* miassite (Rh17S15): revTPSS volume per atom 15 Å³ per atom